DFT results

crystal & space group & functional & remark & energy of formation [eV/atom] & experimental value \\
\hline
Cl$_{6}$GeNa$_{2}$Zn & R3, rhombohedral & DFT-HSE06 & - & -1.37 & - \\
Ga$_{2}$GdIr$_{2}$ & I4/mmm, tetragonal & DFT-PBEsol & - & -0.69 & - \\
Ge$_{2}$Ni$_{2}$Zr & I4/mmm, tetragonal & AM05 & - & -0.64 & - \\
Cr$_{2}$V & C2/m, monoclinic & DFT-HSE06 & - & 0.59 & - \\
B$_{2}$CoNiY & I$\bar{4}$m2, tetragonal & r2SCAN+rVV10 & - & -0.53 & - \\
Ni3PdZn4As4 & P-43m & MACE-MPA-0 (machine-learned potential) & - & -0.25 & - \\
Ti4N5 & I4/m & PET-OMat-S (machine-learned potential) & - & -1.55 & - \\
aluminium selenide (Al$_{2}$Se$_{3}$) & R$\bar{3}$m, rhombohedral & optPBE-vdW & - & -0.83 & Al2Se3 (phase not stated): formation enthalpy = -135 kcal/mol (298 K) \\
Cs$_{2}$Se$_{3}$Sn & Cmcm, orthorhombic & DFT (LDA) & doubtful: it includes the strain energy of another functional's geometry & -0.87 & - \\
AlCd$_{2}$LiS$_{4}$ & I$\bar{4}$2m, tetragonal & AM05 & - & -0.89 & - \\
AgNiSn & P4$_{2}$/mmc, tetragonal & DFT-HSE06 & - & -0.04 & - \\
Cu2CrO2 & P-3m1 & r2SCAN+rVV10 & not the ground state & -1.31 & - \\
HfIr$_{4}$NbZn$_{2}$ & P4/mmm, tetragonal & DFT-PBEsol & - & -0.58 & - \\
AuPdZnZr & F$\bar{4}$3m, cubic & DFT-HSE06 & doubtful: it includes the strain energy of another functional's geometry & -0.63 & - \\
SrCaMgN6C6O6 & R3 & DFT-PBEsol & - & -1.27 & - \\
tantalum diantimonide (TaSb$_{2}$) & P4/nmm, tetragonal & MS1 & - & 0.18 & - \\
Ba$_{3}$Se$_{5}$Si & I4/mcm, tetragonal & DFT-r2SCAN & - & -1.83 & - \\
AgGa$_{2}$LaZn & I$\bar{4}$m2, tetragonal & DFT-PBEsol & - & -0.50 & - \\
Cd$_{6}$Ga$_{2}$N & Fm$\bar{3}$m, cubic & DFT (LDA) & - & 0.22 & - \\
Cl$_{6}$CuLiSr & P312, trigonal & TM & doubtful: it includes the strain energy of another functional's geometry & -1.45 & - \\
MoNb$_{3}$S$_{8}$ & R3m, rhombohedral & DFT (LDA) & - & -1.19 & - \\
MgPb$_{2}$Se$_{5}$Sn$_{2}$ & Imm2, orthorhombic & WC & doubtful: it includes the strain energy of another functional's geometry & -0.61 & - \\
dicobalt boride (Co$_{2}$B) & I4/mcm, tetragonal & SevenNet-0 (machine-learned potential) & - & -0.27 & - \\
Ag2CaCl4 & C2/m & AM05 & doubtful: it includes the strain energy of another functional's geometry & -1.20 & - \\
Ba$_{6}$MgS$_{8}$Zn & R32, rhombohedral & MACE-MPA-0 (machine-learned potential) & - & -1.79 & - \\
GeNiPtSi & Pmc2$_{1}$, orthorhombic & AM05 & - & -0.53 & - \\
Ga7NAs6 & R3m & DFT-PBEsol & - & -0.20 & - \\
AsCTiW & P$\bar{6}$m2, hexagonal & r2SCAN-L & - & -0.50 & - \\
AgCl$_{6}$CsSn & P312, trigonal & SOGGA11 & doubtful: it includes the strain energy of another functional's geometry & -0.98 & - \\
Tl2HfCl2Br4 & C2/m & DFT-PBEsol & - & -1.39 & - \\
Au$_{2}$Si & Fm$\bar{3}$m, cubic & DFT-PBEsol & - & -0.04 & - \\
Na2ScBO4 & I-4 & optPBE-vdW & - & -2.61 & - \\